Task: estimate the DFT (PBE) result for a two-dimensional crystal of Mn2PAsS6.
Answer: lattice parameter a 5.985 Å, mean nearest-neighbour (NN) spacing 2.203 Å and vertical distance between the top and bottom atoms 3.106 Å

Q: What does r2SCAN meta-GGA give for lead zirconate titanate 50/50 in P4mm ((001) in-plane biaxial strain of +2.4%)?
A: The lattice parameter a is 4.110 Å, the unit-cell parameter c is 8.211 Å, the volumetric mass density is 7.775 g cm⁻³, the mean nearest-neighbour (NN) spacing is 2.093 Å, the minimum distance from O to its nearest neighbors is 1.784 Å and the longest center-to-vertex distance in the O coordination polyhedron is 2.109 Å.

Task: estimate the DFT (PBE) result for PtNi3Ge2Si2 in P4mm.
Answer: lattice parameter a 3.309 Å, unit-cell parameter c 9.789 Å, volumetric mass density 8.869 g cm⁻³, mean nearest-neighbour (NN) spacing 2.385 Å, minimum distance from Pt to its nearest neighbors 2.459 Å and longest center-to-vertex distance in the Pt coordination polyhedron 2.861 Å

Task: estimate the DFT (PBEsol) result for yttrium sesquioxide in R-3c (at 2 GPa).
Answer: lattice parameter a 5.736 Å, unit-cell parameter c 14.82 Å, volumetric mass density 5.327 g cm⁻³, mean nearest-neighbour (NN) spacing 2.214 Å and ⟨d⟩ from the Y site to its 6 NNs 2.270 Å
When Y2O3 (cubic, Mn2O3 type, Ia-3) at ambient pressure is measured, the density is 5.01 g/cm³ (X-ray cell dimensions).

Task: estimate the DFT (PBEsol) result for In3GaTe4 in Cmmm.
Answer: lattice parameter a 8.554 Å, lattice parameter b 12.16 Å, unit-cell parameter c 4.319 Å, volumetric mass density 6.837 g cm⁻³ and mean nearest-neighbour (NN) spacing 3.019 Å

Task: estimate the r2SCAN meta-GGA result for CsLiZnF4 in P4/mmm.
Answer: lattice parameter a 4.037 Å, unit-cell parameter c 6.934 Å, volumetric mass density 4.132 g cm⁻³, mean nearest-neighbour (NN) spacing 2.162 Å, minimum distance from F to its nearest neighbors 1.950 Å and longest center-to-vertex distance in the F coordination polyhedron 2.018 Å

Q: What does DFT (PBEsol) give for SnSi2C3 in Cmc2_1?
A: The lattice parameter a is 9.692 Å, the lattice parameter b is 5.587 Å, the unit-cell parameter c is 5.281 Å, the volumetric mass density is 4.898 g cm⁻³ and the mean nearest-neighbour (NN) spacing is 1.933 Å.

Task: estimate the DFT (PBEsol) result for Pb2HfNbO6 in P4/mmm.
Answer: lattice parameter a 4.074 Å, unit-cell parameter c 8.146 Å, volumetric mass density 9.604 g cm⁻³ and mean nearest-neighbour (NN) spacing 2.193 Å

Q: What does DFT (PBE) give for KAuO2 in Cmcm?
A: The lattice parameter a is 4.516 Å, the lattice parameter b is 12.02 Å, the unit-cell parameter c is 6.071 Å, the volumetric mass density is 5.404 g cm⁻³, the mean nearest-neighbour (NN) spacing is 2.198 Å and the minimum distance from K to its nearest neighbors is 2.715 Å.
As measured, KAuO2 (Pmmm) has a density of 7.06 g/cm³ (X-ray powder diffraction).

Task: estimate the DFT (PBEsol) result for VTa2NbS8 in Pmmm (-3% biaxial strain in the (001) plane).
Answer: lattice parameter a 3.186 Å, lattice parameter b 8.089 Å, unit-cell parameter c 8.472 Å, volumetric mass density 5.797 g cm⁻³, mean nearest-neighbour (NN) spacing 2.343 Å and minimum distance from S to its nearest neighbors 2.271 Å

Q: What does DFT (PBE) give for ScVPSb in P6_3mc?
A: The lattice parameter a is 3.633 Å, the unit-cell parameter c is 13.07 Å, the volumetric mass density is 5.525 g cm⁻³, the mean nearest-neighbour (NN) spacing is 2.522 Å, the minimum distance from P to its nearest neighbors is 2.384 Å and the longest center-to-vertex distance in the P coordination polyhedron is 2.553 Å.

Task: estimate the PBE+U result for Rb2Fe2Ta4O13 in C2/m.
Answer: lattice parameter a 16.89 Å, lattice parameter b 3.946 Å, unit-cell parameter c 9.581 Å and β angle of the conventional unit cell 101.4 deg